| crystal | space group | case | theory | remark | result |
|---|---|---|---|---|---|
| [WO₂(C₆H₅O₃)(OH)(H₂O)] (solvent: water) | - | octahedral, singlet, ligand bound by 1 carbonyl O and 1 phenolic O; ligand, in any protonation state: maltolate | ωB97M-V/SMD//B3LYP-D4 with 12 explicit outer waters | - | total intrinsic atomic orbital charge on the outer waters 0.04 e |
| cyclo[C(CH₂CH₃)(O)CHCCHCH]_ad → CH₃CH₂C(O)CHCCHCH_ad on the (211) surface of Ir | - | - | r2SCAN+rVV10//rev-vdW-DF2 | the same calculation in rev-vdW-DF2 missed its lab check | activation barrier from the adsorbed reactant 0.85 eV |
| BuOH adsorbed on amorphous SiO2 with 4.1 OH per nm² | - | coverage 0.69 per nm², intact | ωB97M-V//r2SCAN+rVV10 | the same calculation in r2SCAN+rVV10 missed its lab check; one small patch, and a learned potential made the glass; the surface is metastable, as it has a lower form | adsorption energy (negative if bound) -1.17 eV |
| amorphous Ga₂O₃ | - | Ga atom (neighbours O at 1.87, 1.88, 1.92, 1.94 and 2.22 Å; nearest metal Ga at 2.81 Å; 2.31 Å from the defect) at an O vacancy (charge +2; the missing O was bonded to 3 Ga; nearest metals Ga at 2.2 Å, Ga at 2.3 Å, Ga at 2.7 Å, Ga at 3.3 Å and Ga at 3.8 Å) | LAK ΔSCF on r2SCAN geometries | not checked against measurements; a learned potential made the glass; without the cell's charged background, about 0.2 eV higher per unit of positive charge | core-level Ga 2p binding-energy shift (relative to its element's mean in the defect-free film) 0.54 eV |
| monoclinic hafnium(IV) oxide | P2₁/c | S_O-Oᵢ pair, charge -2, on the O site with 3 Hf at 2.04 to 2.14 Å, atom: S with 5 Hf at 2.40 to 3.07 Å and 9 O at 2.60 to 3.01 Å, part of the defect | PBEsol ΔSCF on r2SCAN geometries | such values missed their lab check, which had only other elements | core-level S 2p binding-energy shift (relative to S on O's site at charge 0) -0.47 eV |
| Gd,Ga-codoped m-Hf₀.₅Zr₀.₅O₂ (P21/c), 3.12% Gd and 3.12% Ga per cation site, compensating V_O on 1.56% of O sites | - | stress-free, one quasi-random Hf15Zr15GdGaO63 cell | DFT (r2SCAN) | not checked against measurements | mean optical permittivity 4.64 |
| N₂/C54-TiSi₂(131) (Si/Ti-terminated, axis convention a < b < c) | - | - | rev-vdW-DF2 | this method missed its lab check | adsorption energy (negative if bound) -0.82 eV; formation energy (against NH3(g) and H2(g)) 0.86 eV |
| interstitial H in amorphous InGaZnO4 of low density (5.24 g/cm³) | - | charge -1, with H bonded to In at 1.85 Å, In at 2.12 Å, and 2.62 Å from the nearest O | DFT (r2SCAN) | a learned potential made the glass; this method's wavenumbers just missed their lab check | highest harmonic wavenumber of H 1427 cm-1; Bader charge of H -0.45 e |
| gas-phase dissociative ionization e⁻ + Fe(CO)3(CNMe) → Fe(CO)3 + CNMe⁺ + 2 e⁻ | - | CNMe: methyl isocyanide | B2GP-PLYP-D3(BJ)//ωB97X-D3(BJ) | not checked against measurements; a ground state's spin is unsure; spin-contaminated | thermochemical threshold energy at 0 K 12.72 eV |
| reaction Nb(N(CH3)2)* + H* → Nb* + HN(CH3)2* on Si-terminated NbSi2(10-12) | - | - | harmonic transition-state theory on optB88-vdW//rev-vdW-DF2 | the same calculation in rev-vdW-DF2 missed its lab check on barriers | log10 of the forward rate constant in s⁻¹ (200 °C, per site at unit coverages) -6.4; log10 of the forward rate constant in s⁻¹ (300 °C, per site at unit coverages) -3.1; log10 of the forward rate constant in s⁻¹ (400 °C, per site at unit coverages) -0.7 |
| an antiparallel bilayer of HfSe2 midway between AbC AcB and AbC BaC stacking | - | under a vertical pressure of 8 GPa, sites lettered from the bottom, anions in capitals | DFT (LDA) | not checked against measurements | energy (enthalpy) relative to AbC AcB stacking 56.95 meV per unit cell; interlayer spacing between the facing atomic planes 2.580 Å |
| clean Al(100) surface after uptake of 9.4 Cl atoms/nm² | - | 1.27 nm² cell | RPBE//r2SCAN+rVV10 | a rebuilt layer, which a real surface needn't reach; r2SCAN+rVV10 missed its lab check on level shifts | work function 5.43 eV; change in work function from the unmodified surface 1.19 eV |
| reaction RuClBr₂(g) → RuClBr(g) + Br(g) | - | - | ωB97M-V//ωB97X-D3(BJ) | not checked against measurements | bond dissociation energy at 0 K 1.75 eV |
| trivalent Si center back-bonded to two N atoms and one O atom near the Si(001)/Si₄O₅N₂ interface | - | 4.1 Å into the amorphous Si4O5N2 from interface 1, total charge 0, reaction: Si-Cl + H2O → Si-OH + HCl | RPBE | one path at one site in one model; an end point may not be fully relaxed; not checked against measurements | energy of the transition state relative to the neutral passivated site alone and H2O in the gas 1.29 eV; energy of the final state relative to the neutral passivated site alone and H2O in the gas 0.45 eV |
| Heusler MgNi₂In | - | r2SCAN structure | r2SCAN + Boltzmann transport with a constant mean free path | not checked against measurements | transverse orbital magnetoresistance Δρ/ρ (averaged over three axes, with field times mean free path at 100 T nm) 1.3 %; transverse orbital magnetoresistance Δρ/ρ (averaged over three axes, with field times mean free path at 1000 T nm) 25 %; longitudinal orbital magnetoresistance Δρ/ρ (averaged over three axes, with field times mean free path at 100 T nm) 0.14 %; longitudinal orbital magnetoresistance Δρ/ρ (averaged over three axes, with field times mean free path at 1000 T nm) 4.2 % |
| an isolated pair of neutral Li and Na atoms | - | lowest electronic state found, spin-unrestricted | scalar-relativistic CCSD(T) | unlike r2SCAN's | net number of unpaired spins (0.07 Å apart) 0.00; net number of unpaired spins (0.2 Å apart) 0.00; net number of unpaired spins (0.25 Å apart) 0.00; net number of unpaired spins (0.3 Å apart) 0.00; net number of unpaired spins (0.35 Å apart) 0.00; net number of unpaired spins (0.4 Å apart) 0.00 |
| reaction Ru(CH3)Cp(CO)2(g) + 6 (CH3)2NNH2(g) → Ru(s) + 6 CH3NCH2(g) + 6 HCN(g) + 2 CO(g) + 10 H2(g) | - | - | ωB97M-V with measured sublimation enthalpies | this method missed its lab check | reaction enthalpy at 298 K 8.62 eV |
| clean Si(001)-2×1, strained by −1.5% in its plane | - | reaction Pb (adatom) + Si (top layer) → Pb (top layer) + Si (adatom) (an adatom's exchange into the top layer), 2.29 nm² cell | transition-state theory on HSE06-D3(BJ)//r2SCAN+rVV10 | not checked against measurements; a higher saddle may lie on the way; a structure isn't fully relaxed | log10 of the rate constant of crossing the barrier in s⁻¹ (400 °C) 1.8; log10 of the rate constant of crossing the barrier in s⁻¹ (600 °C) 4.3; log10 of the rate constant of crossing the barrier in s⁻¹ (800 °C) 5.9; log10 of the rate constant of crossing the barrier in s⁻¹ (1000 °C) 7.0 |
| gas-phase dissociation AlH2(NEt2)⁺ → AlH2 + NEt2⁺ (rearranged) | - | - | ωB97M-V//ωB97X-D3(BJ) | not checked against measurements | dissociation energy at 0 K 1.24 eV |
| isolated neutral O–Pb diatomic system | - | lowest electronic state found, positive if the Pb end is positive | scalar-relativistic r2SCAN | - | dipole moment (0.5 Å apart) 2.18 D; dipole moment (0.6 Å apart) 2.67 D; dipole moment (0.7 Å apart) -1.02 D; dipole moment (0.8 Å apart) -1.01 D; dipole moment (0.9 Å apart) -0.95 D; dipole moment (1 Å apart) -0.78 D |
| diamond cubic elemental silicon | Fd3̄m | Co_Si defect, charge 0, spin 1/2, about C3v symmetry, nucleus: Si with 4 Si at 2.36 to 2.38 Å, 5.92 Å from the atom with the most spin, mean of 6 alike | r2SCAN on HSE06 geometries | not fully relaxed; may be spin-contaminated | net spin on the atom (in its Voronoi cell) -0.010 electrons |
| reaction Mo((CH3)3CN)2(N(CH3)2)* → Mo((CH3)3CN)(N(CH3)2)* + (CH3)3CN* on Si-terminated hexagonal MoSi2(10-11) | - | - | RPBE//rev-vdW-DF2 | - | activation barrier from the adsorbed reactant 1.00 eV |
| a-InGaZnO (In:Ga:Zn = 1:2:1) | - | O atom (bonded to 1 In and 2 Ga; 2.60 Å from the defect) at an O vacancy holding one H (charge -1; as H on metal; the missing O was bonded to 1 In and 2 Ga; nearest metals In at 1.6 Å, Ga at 1.7 Å, Ga at 2.0 Å, Zn at 3.4 Å and In at 3.8 Å) | HSE06 on r2SCAN geometries | such values missed their lab check; a learned potential made the glass; metals trap two of the electrons, and in HSE06 such forms are almost never as stable as charge +1 | quadrupole coupling C_Q of ¹⁷O 4.75 MHz |
| gas-phase reaction Hf(NMe2)4(SMe2) → Hf(NMe2)4 + Me2S | - | - | PBE0-D3(BJ) | - | Hf-S distance to the leaving ligand in the reactant 2.922 Å; total Wiberg-Mayer bond order to the leaving ligand 0.24; relaxed force constant of the bond that breaks 31 N/m; Bader charge on the leaving ligand in the reactant 0.04 e; electronic dissociation energy to unrelaxed fragments 74 kJ/mol |
| elementary step CoH(PF₃)₂* + * → CoH(PF₃)* + PF₃* on Co(0001) | - | - | harmonic transition-state theory on rev-vdW-DF2 | this method missed its lab check on barriers; a ligand is bound by another atom than usual; an earlier saddle may be higher; the saddle is mainly another motion than the bond's breaking | log10 of the backward rate constant in s⁻¹ (300 °C, per site at unit coverages) 6.8 |
| an isolated pair of neutral Cd and Ba atoms | - | lowest electronic state found | scalar-relativistic r2SCAN | - | energy of the next electron configuration found above the lowest (0.9 Å apart) 0.20 eV; energy of the next electron configuration found above the lowest (1 Å apart) 0.78 eV; energy of the next electron configuration found above the lowest (1.1 Å apart) 0.98 eV; energy of the next electron configuration found above the lowest (1.4 Å apart) 1 eV; energy of the next electron configuration found above the lowest (1.5 Å apart) 0.97 eV; energy of the next electron configuration found above the lowest (1.6 Å apart) 0.93 eV |
| contact between (111)-oriented fcc Cu and (0001)-oriented hcp Ru | - | listed from the bottom up, matched at 16:13 surface cells, strained by up to 1.9%, each crystal's close-packed rows turned from the last one's by 14° | LAK + Landauer transport | the same calculation in r2SCAN missed its lab check; an idealized interface | specific resistance 1.11 fΩ m²; mean electron reflection probability (incident from the lower Cu) 51.7 %; mean electron reflection probability (incident from the upper Ru) 67.8 %; Landauer conductance per area 0.5385 ×10¹⁵ S/m² |
| Σ9 (114)[1-10] symmetric tilt grain boundary in bcc W | - | pulled along its normal at 0 K with the lateral lattice held, 34-site bicrystal 4.5 Å across at its narrowest with boundaries 13 Å apart, 520 eV cutoff | DFT (PBEsol) | not checked against measurements; usually a few % past an instability | ideal tensile strength (the highest normal stress) 35.9 GPa |
| Pca2₁ Hf₀.₅Zr₀.₅O₂ with 3.12% Ba on cation sites, compensated by vacancies on 1.56% of O sites | - | (001) film at +3% biaxial strain, one quasi-random Zr16Hf15BaO63 cell, single domain, axis 1 the long one and 3 along the polarization as counted from fluorite | r2SCAN+rVV10 | - | clamped-ion piezoelectric constant e33 0.52 C/m²; internal-strain part of the piezoelectric constant e33 -3.43 C/m²; clamped-ion elastic constant C33 397 GPa |
| dihafnium silicide | I4/mcm | off-center O on Si's site | DFT (PBEsol) | not checked against measurements | formation energy relative to that of O's most stable site (extreme Hf-rich limit, where a native defect costs no energy) 0.14 eV; formation energy relative to that of O's most stable site (extreme Si-rich limit, where a native defect costs no energy) 4.18 eV; formation energy relative to that of O's most stable site (chemical potentials midway between their two extremes) 2.16 eV |
| OH-terminated amorphous Al₂O₃ (7.2 OH nm⁻²) | - | reaction Mo(C6H6)2 → Mo(C6H6)* + C6H6 at a full inhibitor layer of bis(dimethylamino)dimethylsilane (bound by SiMe2(NMe2)2 + H* → SiC4H12N* + C2H7N; 1.8 per nm²), less one molecule per cell,, 1.11 nm² cell | optB88-vdW//r2SCAN+rVV10 | not checked against measurements; from a constrained structure, not a true saddle; one patch of a glass that a learned potential made; the slab has a lower form; the true top may be higher | activation barrier (from the adsorbed state) 1.01 eV |
| aqueous cleavage of the Si-N bond of Si(OSi(OH)3)(OH)2-NHSiH3 (a cluster model of nitride with silica on it) by HF2⁻ | - | 3 further explicit waters, etchant at 1 mol/L, associative path | PBE0-D3(BJ)/SMD//B3LYP-D4 | this method missed its lab check; the change with temperature is unreliable; ωB97M-V's Si-N barriers are far below those from measured etch rates | log10 of the Eyring rate per bond in s⁻¹ (80 °C, 1 mol/L of etchant) 4.9 |